Computed values

1. a-TiO2 (4.1 OH/nm²), reaction [C4H9S]* + Hf(NMe2)4 → NMe2* + [C4H9S]Hf(NMe2)3 (Hf(NMe2)4 = tetrakis(dimethylamido)hafnium) at a full inhibitor layer of butanethiol (bound by BuSH + OH* → C4H9S* + H2O; 2.7 per nm²), less one molecule per cell,, 1.46 nm² cell, gas at 10 Pa: transition-state theory on r²SCAN+rVV10 (remark: not checked against measurements; no saddle was found; one patch of a glass that a learned potential made; the adsorbed product is only the whole precursor, with a bridging ligand; the products lie above the transition state; with estimated vibrations) log₁₀ of the net reaction rate per surface site (s⁻¹) at 150 °C, side reactions ignored 1.0, log₁₀ of the net reaction rate per surface site (s⁻¹) at 250 °C, side reactions ignored 3.8, log₁₀ of the net reaction rate per surface site (s⁻¹) at 350 °C, side reactions ignored 3.7
2. a-Si3N4 with an areal density of 4.3 per nm² for NH2 and 4.3 per nm² for NH, reaction [C6H4N3]* + Mo(CO)6 → [C6H4N3]Mo(CO)5* + CO at a full inhibitor layer of benzotriazole (bound by benzotriazole + NH2* → C6H4N3* + NH3; 3.4 per nm²), less one molecule per cell,, 1.16 nm² cell, gas at 10 Pa: transition-state theory on ωB97M-V//r²SCAN+rVV10 (remark: not checked against measurements; an unconfirmed saddle; its edge-sharing tetrahedra may be unusually reactive; one patch of a glass that a learned potential made; the separated products may be too high; the slab has a lower form; with estimated vibrations) log₁₀ of the net reaction rate per surface site (s⁻¹) at 150 °C, side reactions ignored -6.3, log₁₀ of the net reaction rate per surface site (s⁻¹) at 250 °C, side reactions ignored -5.1, log₁₀ of the net reaction rate per surface site (s⁻¹) at 350 °C, side reactions ignored -4.2
3. clean Mo(110) surface, reaction Ru(tmm)(CO)3 → C7H5O3Ru* + H* (by C-H scission; Ru(tmm)(CO)3 = tricarbonyl(trimethylenemethane)ruthenium) at a full inhibitor layer of ethanol (bound by EtOH → C2H5O* + ½ H2; 5.9 per nm²), less one molecule per cell,, 1.54 nm² cell, gas at 10 Pa: transition-state theory on rev-vdW-DF2//r²SCAN+rVV10 (remark: not checked against measurements; a lower path may exist; assumes that the H is carried off; from a constrained structure, not a true saddle; the inhibitors move aside, over an unknown barrier; the reference layer relaxed to a lower form; the top may be a constrained point on the way into the layer; with estimated vibrations) log₁₀ of the net reaction rate per surface site (s⁻¹) at 150 °C, side reactions ignored -10.5, log₁₀ of the net reaction rate per surface site (s⁻¹) at 250 °C, side reactions ignored -8.8, log₁₀ of the net reaction rate per surface site (s⁻¹) at 350 °C, side reactions ignored -7.7
4. clean W(110) surface, reaction Ru(EtCp)2 → C14H17Ru* + H* (by C-H scission; Ru(EtCp)2 = bis(ethylcyclopentadienyl)ruthenium), 1.13 nm² cell, gas at 10 Pa: transition-state theory on rev-vdW-DF2//r²SCAN+rVV10 (remark: this method missed its lab check on sticking probabilities; crowded by its periodic images; the adsorbed molecule has a nearly broken bond) log₁₀ of the net reaction rate per surface site (s⁻¹) at 150 °C, side reactions ignored 4.2, log₁₀ of the net reaction rate per surface site (s⁻¹) at 250 °C, side reactions ignored 4.1, log₁₀ of the net reaction rate per surface site (s⁻¹) at 350 °C, side reactions ignored 4.1, log₁₀ of the net reaction rate per surface site (s⁻¹) at 450 °C, side reactions ignored 4.1
5. amorphous Al2O3 with no terminating surface groups, reaction O-[C4H12NSi]* + MoO2Cl2 → O-MoOCl2(O[C4H12NSi])* at a full inhibitor layer of (dimethylamino)trimethylsilane (bound by SiMe3(NMe2) → SiC4H12N* + CH3*; 0.9 per nm²), 1.11 nm² cell, gas at 10 Pa: transition-state theory on rev-vdW-DF2//r²SCAN+rVV10 (remark: not checked against measurements; an unconfirmed saddle; one patch of a glass that a learned potential made; the product can fall back, so it assumes a further step that takes 1 s; with estimated vibrations) log₁₀ of the net reaction rate per surface site (s⁻¹) at 250 °C, side reactions ignored -13.7, log₁₀ of the net reaction rate per surface site (s⁻¹) at 400 °C, side reactions ignored -11.1, log₁₀ of the net reaction rate per surface site (s⁻¹) at 550 °C, side reactions ignored -11.2
6. a-HfO2 (6.7 OH/nm²), reaction Hf(NMe2)4 → HfC8H24N4(H)* (in which the surface's O-H bond parts, with what it took from the surface in brackets; Hf(NMe2)4 = tetrakis(dimethylamido)hafnium) at a full inhibitor layer of methanesulfonic acid (bound by MeSO3H + OH* → CH3SO3* + H2O; 4.2 per nm²), less one molecule per cell,, 1.19 nm² cell, gas at 10 Pa: transition-state theory on rev-vdW-DF2//r²SCAN+rVV10 (remark: not checked against measurements; one patch of a glass that a learned potential made; the product can fall back, so it assumes a further step that takes 1 s; the reference layer relaxed to a lower form; with estimated vibrations) log₁₀ of the net reaction rate per surface site (s⁻¹) at 150 °C, side reactions ignored -12.6, log₁₀ of the net reaction rate per surface site (s⁻¹) at 250 °C, side reactions ignored -14.2, log₁₀ of the net reaction rate per surface site (s⁻¹) at 350 °C, side reactions ignored -15.2
7. a-SiO2 (4.1 OH/nm²), reaction [C2H3O2]* + AlMe2(OiPr) → Me* + [C2H3O2]AlMe(OiPr) (AlMe2(OiPr) = isopropoxodimethylaluminium) at a full inhibitor layer of acetic acid (bound by AcOH + OH* → C2H3O2* + H2O; 3.4 per nm²), 1.45 nm² cell, gas at 10 Pa: transition-state theory on r²SCAN+rVV10 (remark: not checked against measurements; an unconfirmed saddle; one patch of a glass that a learned potential made; the slab has a lower form; with estimated vibrations) log₁₀ of the net reaction rate per surface site (s⁻¹) at 150 °C, side reactions ignored -6.2, log₁₀ of the net reaction rate per surface site (s⁻¹) at 250 °C, side reactions ignored -5.4, log₁₀ of the net reaction rate per surface site (s⁻¹) at 350 °C, side reactions ignored -5.0
8. clean Ru(0001) surface, reaction RuO4 → RuO3* + O* at a full inhibitor layer of iodoethane (bound by EtI → C2H4* + I* + ½ H2; 2.5 per nm²), less one molecule per cell,, 1.57 nm² cell, gas at 10 Pa: transition-state theory on optB88-vdW//r²SCAN+rVV10 (remark: not checked against measurements; its electronic state is in doubt; with estimated vibrations) log₁₀ of the net reaction rate per surface site (s⁻¹) at 150 °C, side reactions ignored 4.3, log₁₀ of the net reaction rate per surface site (s⁻¹) at 250 °C, side reactions ignored 4.3, log₁₀ of the net reaction rate per surface site (s⁻¹) at 350 °C, side reactions ignored 4.2
9. clean TiN(100), reaction HfCl4 → HfCl3* + Cl*, 1.16 nm² cell, gas at 10 Pa: transition-state theory on r²SCAN+rVV10 (remark: this method missed its lab check on sticking probabilities; the product can fall back, so it assumes a further step that takes 1 s) log₁₀ of the net reaction rate per surface site (s⁻¹) at 150 °C, side reactions ignored -16.9, log₁₀ of the net reaction rate per surface site (s⁻¹) at 250 °C, side reactions ignored -13.4, log₁₀ of the net reaction rate per surface site (s⁻¹) at 350 °C, side reactions ignored -11.0, log₁₀ of the net reaction rate per surface site (s⁻¹) at 450 °C, side reactions ignored -9.3
10. native cobalt oxide, modelled as wurtzite CoO(0001) with 5.7 bridging OH/nm², reaction O-H* + Ru(tmm)(CO)3 → O-Ru(CO)3(tmm·H)* (Ru(tmm)(CO)3 = tricarbonyl(trimethylenemethane)ruthenium) at a full inhibitor layer of acetylacetone (enol) (bound by Hacac + OH* → C5H7O2* + H2O; 2.8 per nm²), 1.40 nm² cell, gas at 10 Pa: transition-state theory on HSE06-D3(BJ)//r²SCAN+rVV10 (remark: not checked against measurements; from a constrained structure, not a true saddle; other bonds change too; with estimated vibrations) log₁₀ of the net reaction rate per surface site (s⁻¹) at 150 °C, side reactions ignored -24.9, log₁₀ of the net reaction rate per surface site (s⁻¹) at 250 °C, side reactions ignored -20.3, log₁₀ of the net reaction rate per surface site (s⁻¹) at 350 °C, side reactions ignored -17.1
11. non-crystalline Ta2O5 with 4.7 OH groups per square nanometre and Ru(CO)3(tmm·H) grafted onto O by reaction of Ru(tmm)(CO)3 with a surface O-H group, reaction Ru(CO)3(tmm·H)* + H2 → RuH(CO)3(tmm·H)* + H* (with that H on an atom that held the fragment, and then RuC7H8O3 leaves to the gas), 1.27 nm² cell, gas at 10 Pa: transition-state theory on r²SCAN+rVV10 (remark: not checked against measurements; an upper limit; one patch of a glass that a learned potential made; the slab has a lower form) log₁₀ of the net reaction rate per surface site (s⁻¹) at 150 °C, side reactions ignored -6.8, log₁₀ of the net reaction rate per surface site (s⁻¹) at 250 °C, side reactions ignored -4.8, log₁₀ of the net reaction rate per surface site (s⁻¹) at 350 °C, side reactions ignored -3.4, log₁₀ of the net reaction rate per surface site (s⁻¹) at 450 °C, side reactions ignored -2.4
12. clean Cu(111) surface, reaction Hf(OtBu)4 → Hf(OtBu)3* + OtBu* (Hf(OtBu)4 = tetrakis(tert-butoxo)hafnium) at a full inhibitor layer of pyridine (bound by pyridine → C5H4N* + ½ H2; 4.7 per nm²), less one molecule per cell,, 1.48 nm² cell, gas at 10 Pa: transition-state theory on optB88-vdW//r²SCAN+rVV10 (remark: not checked against measurements; a surface atom is drawn up, over an unknown barrier; from a constrained structure, not a true saddle; the final products' energy is unknown; with estimated vibrations) log₁₀ of the net reaction rate per surface site (s⁻¹) at 150 °C, side reactions ignored -31.3, log₁₀ of the net reaction rate per surface site (s⁻¹) at 250 °C, side reactions ignored -26.2, log₁₀ of the net reaction rate per surface site (s⁻¹) at 350 °C, side reactions ignored -22.6
13. Mo native oxide, modeled as a-MoO3 with 4.1 OH/nm², reaction MoCl5 → MoCl4* + Cl* at a full inhibitor layer of ethanol (bound by EtOH + OH* → C2H5O* + H2O; 3.4 per nm²), less one molecule per cell,, 1.46 nm² cell, gas at 10 Pa: transition-state theory on HSE06-D3(BJ)//r²SCAN+rVV10 (remark: not checked against measurements; from a constrained structure, not a true saddle; one patch of a glass that a learned potential made; the product can fall back, so it assumes a further step that takes 1 s; the top may be a constrained point on the way into the layer; with estimated vibrations) log₁₀ of the net reaction rate per surface site (s⁻¹) at 250 °C, side reactions ignored -0.3, log₁₀ of the net reaction rate per surface site (s⁻¹) at 400 °C, side reactions ignored -3.5, log₁₀ of the net reaction rate per surface site (s⁻¹) at 550 °C, side reactions ignored -5.5